Computed values

We ran PBEsol ΔSCF on r²SCAN+rVV10 geometries on a Cl atom (bonded to Al of the surface) of the adsorbed product of the step SiCl4 → SiCl3* + Cl* on bare (111)-oriented aluminum surface (coverage 0.91 per nm²) (remark: its lab check passed, but had no case like this; the product may have lower forms) and found that its core-level Cl 2p3/2 binding energy (from the Fermi level, calibrated to one measured line) is 198.11 eV.
When a Cl atom (bonded to Ti of the surface) of the adsorbed product of the step AlCl3 → AlCl2* + Cl* on bare TiN(100) (coverage 0.86 per nm²) is calculated with PBEsol ΔSCF on r²SCAN+rVV10 geometries (remark: its lab check passed, but had no case like this; the product may have lower forms), the core-level Cl 2p3/2 binding energy (from the Fermi level, calibrated to one measured line) is 197.94 eV.
When a Cl atom (bonded to Ta; Cl-Ta 2.31 Å; one of 3 alike) of intact adsorbed TaCl5 on bare Si0.5Ge0.5(100) slab with surface dimers buckled in a p(2 × 2) pattern (coverage 0.82 per nm²) is calculated with r²SCAN ΔSCF on r²SCAN+rVV10 geometries (remark: its lab check passed, but had no case like this; one random arrangement of the alloy; partly dissociated, with a bond stretched by over 18%; less sure, as electrons probably drifted into a level that the hole pulls down), the core-level Cl 2p3/2 binding energy (from the vacuum level of the adsorbate-free surface, calibrated to one measured line) is 204.06 eV.
When a Cl atom (bonded to Hf of the surface) of reacted SiMe2Cl2 (split into C2H6ClSi (on O) and Cl (on Hf)) on amorphous HfO2 with 6.7 OH per nm² (coverage 0.84 per nm²) is calculated with r²SCAN ΔSCF on r²SCAN+rVV10 geometries (remark: its lab check passed, but had no case like this; one small patch, and a learned potential made the glass; other products may be lower), the core-level Cl 2p3/2 binding energy (from the vacuum level of the adsorbate-free surface, calibrated to one measured line) is 202.81 eV.
When a Cl atom (bonded to 2 Cu of the surface) of the adsorbed product of the step MoO2Cl2 → MoO2Cl* + Cl* on bare (110)-oriented copper surface (coverage 0.93 per nm²) is calculated with RPBE ΔSCF on r²SCAN+rVV10 geometries (remark: its lab check passed, but had no case like this; not fully relaxed in its magnetic state; the product may have lower forms), the core-level Cl 2p3/2 binding energy (from the Fermi level, calibrated to one measured line) is 198.12 eV.
We ran r²SCAN ΔSCF on r²SCAN+rVV10 geometries on a Cl atom (bonded to Hf; one of 4 alike) of intact adsorbed HfCl4 on Ge(100)-(2×1) with two H atoms per dimer, one at each end (coverage 0.78 per nm²) (remark: its lab check passed, but had no case like this) and found that its core-level Cl 2p3/2 binding energy (from the vacuum level of the adsorbate-free surface, calibrated to one measured line) is 204.27 eV.
When an added Cl atom (bonded to 2 Zr at 2.53 to 2.61 Å and 1 Ti at 2.54 Å; 2.3 Å into the monoclinic ZrO2(010) from the electrode's outer plane) at Cl on O's site (2.3 Å into the monoclinic ZrO2(010) from the electrode's outer plane) in a stack of TiN(001)/m-ZrO2(010)/TiN(001) stack is calculated with PBEsol ΔSCF on r²SCAN geometries (remark: atoms' shifts narrowly missed their lab check; one small model of the interface; the stack has a lower, rebuilt form; includes a wider rearrangement of the stack; the stack's own moments are left out; the oxide's binding energies are probably too high), the core-level Cl 2p3/2 binding energy (from the Fermi level, calibrated to one measured line) is 199.78 eV.
When a Cl atom (bonded to W; Cl-W 2.26 Å) of intact adsorbed WOCl4 on Ir(111) surface with a 1/4 ML (2×2) oxygen overlayer in fcc hollow sites (coverage 0.98 per nm²) is calculated with PBEsol ΔSCF on r²SCAN+rVV10 geometries (remark: its lab check passed, but had no case like this; partly dissociated, with a bond stretched by over 18%; at best metastable, as a reacted form is lower; a bond of the surface opens), the core-level Cl 2p3/2 binding energy (from the Fermi level, calibrated to one measured line) is 198.24 eV.
When a Cl atom (bonded to Ti of the surface; one of 2 alike) of reacted SOCl2 (split into S (on Si and Ti), O (on Si and Ti) and 2 × Cl (on Ti)) on bare (001) surface of C54-TiSi2 (coverage 0.64 per nm²) is calculated with PBEsol ΔSCF on r²SCAN+rVV10 geometries (remark: its lab check passed, but had no case like this; the thin slab distorts; the surface is metastable, as it has a lower form; other products may be lower), the core-level Cl 2p3/2 binding energy (from the Fermi level, calibrated to one measured line) is 198.02 eV.
We ran r²SCAN ΔSCF on r²SCAN+rVV10 geometries on a Cl atom (in Cl4Mo; bonded to Mo, and to 3 Ti of the surface; one of 3 alike) of the adsorbed product of the step MoCl5 → MoCl4* + Cl* on bare Ti(0001) (coverage 0.84 per nm²) (remark: its lab check passed, but had no case like this; the product may have lower forms) and found that its core-level Cl 2p3/2 binding energy (from the Fermi level, calibrated to one measured line) is 200.05 eV.
We ran PBEsol ΔSCF on r²SCAN+rVV10 geometries on a Cl atom (in Cl3H5HfN3Ti; bonded to Ti; accepting 2 H bonds from N) of the adsorbed product of the step Hf-N-H* + TiCl4 → Hf-N-TiCl3* + HCl (earlier: HfCl4 binds at N-H and loses Cl as HCl, then NH3 replaces the grafted group's Cl with NH2, releasing HCl (three times)) on β-Si3N4 (0001) with surface densities of 6.0 nm⁻² for NH2 and 6.0 nm⁻² for NH (coverage 0.67 per nm²) (remark: its lab check passed, but had no case like this; the product may have lower forms) and found that its core-level Cl 2p3/2 binding energy (from the vacuum level of the adsorbate-free surface, calibrated to one measured line) is 201.36 eV.
We ran PBEsol ΔSCF on r²SCAN+rVV10 geometries on a Cl atom (in Cl3Ti; bonded to Ti, and to Co of the surface; one of 3 alike) of the adsorbed product of the step TiCl4 → TiCl3* + Cl* on bare (0001)-oriented cobalt surface (coverage 1.19 per nm²) (remark: its lab check passed, but had no case like this; the product may have lower forms) and found that its core-level Cl 2p3/2 binding energy (from the Fermi level, calibrated to one measured line) is 198.73 eV.